InSc2AlO6 (R3) / PBEsol / m_e* 0.49 m0
rhombohedral TlScS2 (R-3m) / PBE / m_e* 0.87 m0
Cu2InGaO4 (P-6m2), 2 + 2 superlattice / RPBE+D3 / m_e* 0.46 m0
trigonal ordered Cs0.5K0.5SnP (P3m1), periodic 2/2 multilayer / r²SCAN / m_e* 0.16 m0
monoclinic Zn2Cd4Se3S3 (Pc), periodic 2/2 multilayer / PBEsol / m_e* 0.09 m0
rhombohedral Sb2FeGaO6 (R3) / LDA (remark: not the ground state) / m_e* 2.68 m0
TiNiSi (F-43m) / PBEsol / m_e* 0.84 m0
monoclinic ordered Sn0.5Ge0.5Se0.5S0.5 (Pm), periodic 2/2 multilayer / revPBE (remark: doubtful) / m_e* 0.26 m0
cubic SrZrO3 (Pm-3m) / PBEsol+U / m_e* 0.48 m0
orthorhombic RbO (Immm) / PBEsol / m_e* 0.66 m0
Hf2SnSiO8 (Pc), 2 + 2 superlattice / PW91 / m_e* 0.46 m0
rhombohedral SnCs2Br3Cl3 (R-3m), periodic 2/2 multilayer / PBEsol / m_e* 0.42 m0
trigonal ordered Cd0.5Zn0.5Se0.5S0.5 (P3m1) / PBE / m_e* 0.11 m0
trigonal Mg2CaSb2 (P-3m1) / WC / m_e* 0.30 m0
monoclinic ordered KCl0.5I0.25Br0.25 (P2/m), periodic 1/1 multilayer / PBEsol+D3(BJ) / m_e* 0.38 m0
orthorhombic Hf2LaRbO6 (Amm2) / PBE / m_e* 0.74 m0
trigonal ordered Na0.5Li0.5Te0.5Se0.5 (P3m1), periodic 2/2 multilayer / r²SCAN / m_e* 0.26 m0
monoclinic AlScGa2As4 (Pm), periodic 1/1 multilayer / mBJ / m_e* 0.11 m0
orthorhombic HfSiO4 (hafnium(IV) silicate) (Cmmm) / PBE / m_e* 0.51 m0
tetragonal YTaO4 (yttrium orthotantalate) (I-4m2) / PBEsol (remark: doubtful) / m_e* 0.48 m0
tetragonal ordered Na0.5Li0.5BiTe2 (I-4m2), periodic 1/1 multilayer / r2SCAN+rVV10 / m_e* 0.07 m0
monoclinic ordered ScTa0.5Nb0.5O4 (P2), periodic 1/1 multilayer / r²SCAN / m_e* 1.75 m0
cubic hafnium(IV) oxide / PBE / m_e* 0.83 m0
rhombohedral K2SeBr3Cl3 (R-3m), periodic 2/2 multilayer / r²SCAN (remark: doubtful) / m_e* 0.46 m0